sinoite (Si2N2O), F replacing O neighboring a N vacancy, lowest-energy structure taken separately for each charge; DFT-HSE06 (remark: not checked against measurements); change in formation energy at a hydrostatic volume change of -1.5% (charge -2, Fermi level at the valence band top) 11 meV; change in formation energy at a hydrostatic volume change of +1.5% (charge -2, Fermi level at the valence band top) 4 meV; change in formation energy at -2% biaxial strain in the (001) plane (charge -2, Fermi level at the valence band top) 298 meV; change in formation energy at +2% biaxial strain in the (001) plane (charge -2, Fermi level at the valence band top) -255 meV; change in formation energy at -1% strain under uniaxial stress along [100] (charge -2, Fermi level at the valence band top) 26 meV; change in formation energy at +1% strain under uniaxial stress along [100] (charge -2, Fermi level at the valence band top) -44 meV
CuAu-I ordered InGaAs2, arsenic–gallium divacancy, ordered alloy, ground-state structure in each charge state; DFT-HSE06 (remark: not checked against measurements); change in formation energy at a hydrostatic volume change of -1.5% (charge -2, Fermi level at the valence band top) -181 meV; change in formation energy at -2% biaxial strain in the (001) plane (charge -2, Fermi level at the valence band top) -500 meV; change in formation energy at -1% strain under uniaxial stress along [100] of the tetragonal cell in the most favourable orientation (charge -2, Fermi level at the valence band top) -251 meV; change in formation energy at +1% strain under uniaxial stress along [100] of the tetragonal cell in the most favourable orientation (charge -2, Fermi level at the valence band top) -41 meV
C (Fd-3m), substitutional Mn, lowest-energy structure taken separately for each charge; DFT-HSE06; change in formation energy at a hydrostatic volume change of -1.5% (charge -1, Fermi level at the valence band top) 400 meV; change in formation energy at a hydrostatic volume change of +1.5% (charge -1, Fermi level at the valence band top) -392 meV; change in formation energy at -2% biaxial strain in the (001) plane in the most favourable orientation (charge -1, Fermi level at the valence band top) 787 meV; change in formation energy at +2% biaxial strain in the (001) plane in the most favourable orientation (charge -1, Fermi level at the valence band top) -1175 meV; change in formation energy at -1% strain under uniaxial stress along [110] in the most favourable orientation (charge -1, Fermi level at the valence band top) 176 meV; change in formation energy at +1% strain under uniaxial stress along [110] in the most favourable orientation (charge -1, Fermi level at the valence band top) -293 meV
zincblende SiGe, Zn replacing Si, ordered alloy, ground-state structure in each charge state; DFT-HSE06 (remark: not checked against measurements); change in formation energy at a hydrostatic volume change of -1.5% (charge -2, Fermi level at the valence band top) 30 meV; change in formation energy at a hydrostatic volume change of +1.5% (charge -2, Fermi level at the valence band top) -33 meV; change in formation energy at -2% biaxial strain in the (001) plane in the most favourable orientation (charge -2, Fermi level at the valence band top) -156 meV; change in formation energy at +2% biaxial strain in the (001) plane in the most favourable orientation (charge -2, Fermi level at the valence band top) -413 meV; change in formation energy at -1% strain under uniaxial stress along [110] in the most favourable orientation (charge -2, Fermi level at the valence band top) -131 meV; change in formation energy at +1% strain under uniaxial stress along [110] in the most favourable orientation (charge -2, Fermi level at the valence band top) -97 meV
cubic AlAs, Si replacing Al neighboring a H interstitial, lowest-energy structure taken separately for each charge; DFT-HSE06 (remark: not checked against measurements); change in formation energy at a hydrostatic volume change of -1.5% (charge 0) -19 meV; change in formation energy at a hydrostatic volume change of +1.5% (charge 0) 16 meV; change in formation energy at -2% biaxial strain in the (001) plane in the most favourable orientation (charge 0) -24 meV; change in formation energy at +2% biaxial strain in the (001) plane in the most favourable orientation (charge 0) 24 meV; change in formation energy at -1% strain under uniaxial stress along [110] in the most favourable orientation (charge 0) -7 meV; change in formation energy at +1% strain under uniaxial stress along [110] in the most favourable orientation (charge 0) 4 meV
4H-SiC, S replacing C, lowest-energy structure taken separately for each charge; DFT-HSE06 (remark: not checked against measurements); change in formation energy at a hydrostatic volume change of -1.5% (charge +2, Fermi level at the valence band top) 210 meV; change in formation energy at a hydrostatic volume change of +1.5% (charge +2, Fermi level at the valence band top) -205 meV; change in formation energy at -2% biaxial strain in the (001) plane (charge +2, Fermi level at the valence band top) 679 meV; change in formation energy at +2% biaxial strain in the (001) plane (charge +2, Fermi level at the valence band top) -311 meV; change in formation energy at -1% strain under uniaxial stress along [100] in the most favourable orientation (charge +2, Fermi level at the valence band top) 235 meV; change in formation energy at +1% strain under uniaxial stress along [100] in the most favourable orientation (charge +2, Fermi level at the valence band top) -28 meV
hexagonal La2O3 (P-3m1), Co on La's site, in its lowest form at each charge; DFT-HSE06 (remark: the supercell may bias an open shell's anisotropy; not checked against measurements); change in formation energy at a hydrostatic volume change of -1.5% (charge -2, Fermi level at the valence band top) 50 meV; change in formation energy at a hydrostatic volume change of +1.5% (charge -2, Fermi level at the valence band top) -70 meV; change in formation energy at -2% biaxial strain in the (001) plane (charge -2, Fermi level at the valence band top) 40 meV; change in formation energy at +2% biaxial strain in the (001) plane (charge -2, Fermi level at the valence band top) -382 meV; change in formation energy at -1% strain under uniaxial stress along [100] in the most favourable orientation (charge -2, Fermi level at the valence band top) -69 meV; change in formation energy at +1% strain under uniaxial stress along [100] in the most favourable orientation (charge -2, Fermi level at the valence band top) -60 meV
diamond cubic Si (Fd-3m), interstitial B, in its lowest form at each charge; DFT-HSE06; change in formation energy at a hydrostatic volume change of -1.5% (charge +1, Fermi level at the valence band top) -31 meV; change in formation energy at a hydrostatic volume change of +1.5% (charge +1, Fermi level at the valence band top) 28 meV; change in formation energy at -2% biaxial strain in the (001) plane in the most favourable orientation (charge +1, Fermi level at the valence band top) 32 meV; change in formation energy at +2% biaxial strain in the (001) plane in the most favourable orientation (charge +1, Fermi level at the valence band top) 205 meV; change in formation energy at -1% strain under uniaxial stress along [110] in the most favourable orientation (charge +1, Fermi level at the valence band top) 50 meV; change in formation energy at +1% strain under uniaxial stress along [110] in the most favourable orientation (charge +1, Fermi level at the valence band top) 39 meV
hexagonal GaN, Li replacing Ga, lowest-energy structure taken separately for each charge; DFT-HSE06 (remark: not checked against measurements); change in formation energy at a hydrostatic volume change of -1.5% (charge -2, Fermi level at the valence band top) 29 meV; change in formation energy at a hydrostatic volume change of +1.5% (charge -2, Fermi level at the valence band top) -39 meV; change in formation energy at -2% biaxial strain in the (001) plane (charge -2, Fermi level at the valence band top) -77 meV; change in formation energy at +2% biaxial strain in the (001) plane (charge -2, Fermi level at the valence band top) -291 meV; change in formation energy at -1% strain under uniaxial stress along [100] in the most favourable orientation (charge -2, Fermi level at the valence band top) -83 meV; change in formation energy at +1% strain under uniaxial stress along [100] in the most favourable orientation (charge -2, Fermi level at the valence band top) -72 meV
anatase TiO2 (I41/amd), Ni on Ti's site, in its lowest form at each charge; DFT-HSE06 (remark: the supercell may bias an open shell's anisotropy; not checked against measurements); change in formation energy at a hydrostatic volume change of -1.5% (charge -1, Fermi level at the valence band top) -38 meV; change in formation energy at -2% biaxial strain in the (001) plane (charge -1, Fermi level at the valence band top) 228 meV; change in formation energy at -1% strain under uniaxial stress along [100] (charge -1, Fermi level at the valence band top) 34 meV
HfZrO4 (Pc), Al on Hf's site next to C on O's site, an ordered alloy, in its lowest form at each charge; DFT-HSE06 (remark: the pair may not be bound; not checked against measurements); change in formation energy at a hydrostatic volume change of -1.5% (charge -3, Fermi level at the valence band top) 155 meV; change in formation energy at a hydrostatic volume change of +1.5% (charge -3, Fermi level at the valence band top) -145 meV; change in formation energy at -2% biaxial strain in the (001) plane (charge -3, Fermi level at the valence band top) 111 meV; change in formation energy at +2% biaxial strain in the (001) plane (charge -3, Fermi level at the valence band top) -191 meV; change in formation energy at -1% strain under uniaxial stress along [100] (charge -3, Fermi level at the valence band top) -40 meV; change in formation energy at +1% strain under uniaxial stress along [100] (charge -3, Fermi level at the valence band top) 29 meV
diamond-cubic Ge, substitutional Cr, lowest-energy structure taken separately for each charge; DFT-HSE06 (remark: a doubtful electronic state); change in formation energy at a hydrostatic volume change of -1.5% (charge -2, Fermi level at the valence band top) 54 meV
Rh (Fm-3m), substitutional Sb; DFT-PBEsol (remark: this method missed its lab check); change in formation energy at a hydrostatic volume change of -1.5% 153 meV; change in formation energy at a hydrostatic volume change of +1.5% -149 meV; change in formation energy at -2% biaxial strain in the (111) plane 292 meV; change in formation energy at +2% biaxial strain in the (111) plane -304 meV; change in formation energy at -1% strain under uniaxial stress along [100] 37 meV; change in formation energy at +1% strain under uniaxial stress along [100] -41 meV
monoclinic HfO2 (P21/c), F replacing O neighboring a Hf vacancy, lowest-energy structure taken separately for each charge; DFT-HSE06 (remark: not checked against measurements); change in formation energy at a hydrostatic volume change of -1.5% (charge -3, Fermi level at the valence band top) 160 meV; change in formation energy at a hydrostatic volume change of +1.5% (charge -3, Fermi level at the valence band top) -134 meV; change in formation energy at -2% biaxial strain in the (001) plane (charge -3, Fermi level at the valence band top) 369 meV; change in formation energy at +2% biaxial strain in the (001) plane (charge -3, Fermi level at the valence band top) -387 meV; change in formation energy at -1% strain under uniaxial stress along [100] (charge -3, Fermi level at the valence band top) 152 meV; change in formation energy at +1% strain under uniaxial stress along [100] (charge -3, Fermi level at the valence band top) -162 meV
beta-Ga2O3 (C2/m), Li replacing Ga neighboring Li replacing Ga, lowest-energy structure taken separately for each charge; DFT-HSE06 (remark: not checked against measurements); change in formation energy at a hydrostatic volume change of -1.5% (charge 0) 122 meV; change in formation energy at a hydrostatic volume change of +1.5% (charge 0) -135 meV; change in formation energy at -2% biaxial strain in the (001) plane (charge 0) 547 meV; change in formation energy at +2% biaxial strain in the (001) plane (charge 0) -615 meV; change in formation energy at -1% strain under uniaxial stress along [100] (charge 0) 204 meV; change in formation energy at +1% strain under uniaxial stress along [100] (charge 0) -201 meV
InGaZnO4 (indium gallium zinc oxide) (P2/m), Re replacing Ga, no cation disorder, lowest-energy defect geometry at each charge; DFT-HSE06 (remark: the supercell may bias an open shell's anisotropy; not checked against measurements); change in formation energy at a hydrostatic volume change of -1.5% (charge +2, Fermi level at the valence band top) 179 meV; change in formation energy at a hydrostatic volume change of +1.5% (charge +2, Fermi level at the valence band top) -171 meV; change in formation energy at -2% biaxial strain in the (001) plane (charge +2, Fermi level at the valence band top) -125 meV; change in formation energy at +2% biaxial strain in the (001) plane (charge +2, Fermi level at the valence band top) 115 meV; change in formation energy at -1% strain under uniaxial stress along [100] (charge +2, Fermi level at the valence band top) -2 meV; change in formation energy at +1% strain under uniaxial stress along [100] (charge +2, Fermi level at the valence band top) -1 meV
cuprite Cu2O, Cu vacancy neighboring a H interstitial, lowest-energy structure taken separately for each charge; DFT-HSE06 (remark: not checked against measurements); change in formation energy at a hydrostatic volume change of -1.5% (charge 0) -144 meV; change in formation energy at a hydrostatic volume change of +1.5% (charge 0) 93 meV; change in formation energy at -2% biaxial strain in the (001) plane in the most favourable orientation (charge 0) -48 meV; change in formation energy at +2% biaxial strain in the (001) plane in the most favourable orientation (charge 0) 44 meV; change in formation energy at -1% strain under uniaxial stress along [110] in the most favourable orientation (charge 0) -16 meV; change in formation energy at +1% strain under uniaxial stress along [110] in the most favourable orientation (charge 0) 0 meV
alpha-quartz SiO2 (P3221), Cr replacing Si, lowest-energy structure taken separately for each charge; DFT-HSE06 (remark: the supercell may bias an open shell's anisotropy; not checked against measurements); change in formation energy at a hydrostatic volume change of -1.5% (charge 0) 18 meV; change in formation energy at a hydrostatic volume change of +1.5% (charge 0) -17 meV; change in formation energy at -2% biaxial strain in the (001) plane (charge 0) 42 meV; change in formation energy at +2% biaxial strain in the (001) plane (charge 0) -39 meV; change in formation energy at -1% strain under uniaxial stress along [100] in the most favourable orientation (charge 0) 0 meV; change in formation energy at +1% strain under uniaxial stress along [100] in the most favourable orientation (charge 0) -16 meV
cubic BAs, Si replacing B, lowest-energy structure taken separately for each charge; DFT-HSE06 (remark: not checked against measurements); change in formation energy at a hydrostatic volume change of -1.5% (charge +1, Fermi level at the valence band top) 193 meV; change in formation energy at a hydrostatic volume change of +1.5% (charge +1, Fermi level at the valence band top) -187 meV; change in formation energy at -2% biaxial strain in the (001) plane (charge +1, Fermi level at the valence band top) 504 meV; change in formation energy at +2% biaxial strain in the (001) plane (charge +1, Fermi level at the valence band top) -184 meV; change in formation energy at -1% strain under uniaxial stress along [110] (charge +1, Fermi level at the valence band top) 166 meV; change in formation energy at +1% strain under uniaxial stress along [110] (charge +1, Fermi level at the valence band top) -46 meV
monoclinic ZrO2 (P21/c), Te on O's site, in its lowest form at each charge; DFT-HSE06 (remark: not checked against measurements); change in formation energy at a hydrostatic volume change of -1.5% (charge 0) 233 meV; change in formation energy at a hydrostatic volume change of +1.5% (charge 0) -264 meV; change in formation energy at -2% biaxial strain in the (001) plane (charge 0) 997 meV; change in formation energy at +2% biaxial strain in the (001) plane (charge 0) -920 meV; change in formation energy at -1% strain under uniaxial stress along [100] (charge 0) 60 meV; change in formation energy at +1% strain under uniaxial stress along [100] (charge 0) -80 meV
Mo (Im-3m), Cd on Mo's site; DFT-PBEsol (remark: this method missed its lab check); change in formation energy at a hydrostatic volume change of -1.5% 73 meV; change in formation energy at a hydrostatic volume change of +1.5% -76 meV; change in formation energy at -2% biaxial strain in the (110) plane 108 meV; change in formation energy at +2% biaxial strain in the (110) plane -112 meV; change in formation energy at -1% strain under uniaxial stress along [100] 18 meV; change in formation energy at +1% strain under uniaxial stress along [100] -30 meV
fcc Ir (Fm-3m), substitutional Mg; DFT-PBEsol (remark: this method missed its lab check); change in formation energy at a hydrostatic volume change of -1.5% 20 meV; change in formation energy at a hydrostatic volume change of +1.5% -30 meV; change in formation energy at -2% biaxial strain in the (111) plane 8 meV; change in formation energy at +2% biaxial strain in the (111) plane -88 meV; change in formation energy at -1% strain under uniaxial stress along [100] 4 meV; change in formation energy at +1% strain under uniaxial stress along [100] -11 meV
zincblende InP (F-43m), O replacing P neighboring O replacing P, lowest-energy structure taken separately for each charge; DFT-HSE06; change in formation energy at a hydrostatic volume change of -1.5% (charge 0) -235 meV; change in formation energy at a hydrostatic volume change of +1.5% (charge 0) 218 meV; change in formation energy at -2% biaxial strain in the (001) plane in the most favourable orientation (charge 0) -347 meV; change in formation energy at +2% biaxial strain in the (001) plane in the most favourable orientation (charge 0) 228 meV; change in formation energy at -1% strain under uniaxial stress along [110] in the most favourable orientation (charge 0) -125 meV; change in formation energy at +1% strain under uniaxial stress along [110] in the most favourable orientation (charge 0) -1 meV
rocksalt TiC (Fm-3m), vanadium replacing Ti; DFT-PBEsol (remark: not checked against measurements); change in formation energy at a hydrostatic volume change of -1.5% -69 meV; change in formation energy at a hydrostatic volume change of +1.5% 67 meV; change in formation energy at -2% biaxial strain in the (001) plane -151 meV; change in formation energy at +2% biaxial strain in the (001) plane 130 meV; change in formation energy at -1% strain under uniaxial stress along [100] -30 meV; change in formation energy at +1% strain under uniaxial stress along [100] 27 meV